Task: estimate the PET-OMAD-S (machine-learned potential) result for monoclinic Ga8Al4AsPSb10 in Cm, No. 8.
Answer: E_form -0.13 eV per atom

Q: What does PBEsol give for monoclinic Ta2SnTe6 in C2/m, No. 12 (remark: doubtful: it includes the strain energy of another functional's geometry)?
A: The E_form is -0.33 eV per atom.

Q: What does WC give for Ba2CaWO6 in C2/m (remark: doubtful: it includes the strain energy of another functional's geometry)?
A: The E_form is -2.88 eV per atom.

Q: What does PBEsol give for SrCu2SiS4 in P-42c?
A: The E_form is -0.78 eV per atom.

Q: What does SG4 give for hexagonal Cu3Rh in P6_3/mmc, No. 194?
A: The E_form is 0.07 eV per atom.

Q: What does HSE06 give for trigonal LaCeCu2Si2 in P-3m1, No. 164 (remark: doubtful: it includes the strain energy of another functional's geometry)?
A: The E_form is -0.76 eV per atom.

Task: estimate the HSE06 result for monoclinic Ir2Rh3Pt2 in C2/m, No. 12.
Answer: E_form 0.01 eV per atom

Q: What does PET-OMat-S (machine-learned potential) give for hexagonal H4CoNBr3 in P6_3, No. 173?
A: The E_form is -0.57 eV per atom.